- CH₃CH₂CH₂* → CH₃CH₂CH* + H* on the Si-terminated tetragonal MoSi₂(112) surface: harmonic transition-state theory on rev-vdW-DF2 (remark: this method missed its lab check on barriers; the barrier may be too low, as DFT didn't follow the whole path) log10 of the forward rate constant in s⁻¹ at 200 °C -1.1, log10 of the forward rate constant in s⁻¹ at 300 °C 1.4, log10 of the forward rate constant in s⁻¹ at 400 °C 3.1, lg(k_rev/s⁻¹) at 300 °C, site-normalised, unit coverages 4.2
- polar orthorhombic (Pca21) HfO2 with Gd on 6.25% of the cation sites, Si on 3.12% of the cation sites and compensating vacancies on 1.56% of the O sites, stress-free, one quasi-random Hf29Gd2SiO63 cell, single domain, axis 1 the long one and 3 along the polarization as counted from fluorite: LDA (remark: not checked against measurements) piezoelectric coefficient e33 -0.75 C/m2, piezoelectric coefficient e31 -0.37 C/m2, piezoelectric coefficient e32 -0.86 C/m2, piezoelectric coefficient e15 0.21 C/m2, piezoelectric coefficient e24 0.87 C/m2
- the aqueous cleavage of the Si-N bond of Si(NH2)2-NH in the ring Si(NH2)2NH(SiH2NH)3 (a cluster model of silicon nitride) by HF, 3 further explicit waters, etchant at 1 mol/L, associative path: ωB97M-V/SMD//B3LYP-D4 (remark: this method missed its lab check) ΔG(separated reactants → product complex) at 25 °C -71.6 kJ mol⁻¹
- w-Ga₀.₇₅Sc₀.₂₅N with mutually compensating cation and nitrogen vacancies (2.08% and 2.08% of the respective sublattices), zero stress, one Ga₃₅Sc₁₂N₄₇ special quasirandom structure (SQS): LDA a 3.243 Å, c lattice parameter 5.165 Å
- H at an interstitial site in amorphous InGaZnO₄ formed by cooling at 3 K/ps, structure 6, 168 atoms per cell: DD-PBE0 + transition-state theory with r2SCAN prefactors (remark: a learned potential made the glass; the activation energy is too high, to judge by measurements) log10 D (cm²/s) at 100 °C, q = +1 -22.1, log10 D (cm²/s) at 200 °C, q = +1 -17.6, log10 D (cm²/s) at 300 °C, q = +1 -14.6, log10 D (cm²/s) at 400 °C, q = +1 -12.5
- the gas-phase ion-pair formation e⁻ + HfBr(NMe2)2 → Hf(NMe2)2⁺ + Br⁻ + e⁻: ωB97M-V//ωB97X-D3(BJ) (remark: not checked against measurements) thermodynamic threshold energy at 0 K 7.03 eV
- YIr₃B₂ (yttrium iridium boride) [P6/mmm], DFT-r2SCAN optimised crystal structure: HSE06 + Boltzmann transport with a constant mean free path (remark: the same calculation in r2SCAN missed its lab check; so anisotropic that a polycrystal's value can lie far from the mean) ordinary low-field Hall coefficient RH for B ∥ a at 295 K (negative for electrons) 2.05 ×10⁻¹⁰ m³/C, RH (ordinary, B → 0, B ∥ c, T = 295 K, negative if electron-like) -0.892 ×10⁻¹⁰ m³/C, directionally averaged low-field Hall coefficient R0 at T = 295 K 1.07 ×10⁻¹⁰ m³/C
- bixbyite In₂O₃ [Ia-3], (Fᵢ + Fᵢ) complex, charge -1, spin 1/2, about C1 symmetry, nucleus: F with 2 In at 2.12 to 2.16 Å and 1 O at 2.31 Å, part of the defect, 2.31 Å from the atom with the most spin: r2SCAN on HSE06 geometries (remark: in a test radical the isotropic part was over 25% off the all-electron value) isotropic part of the fluorine-19 hyperfine coupling 115 MHz, ¹⁹F axial hyperfine parameter (A∥ − a_iso)/2 136 MHz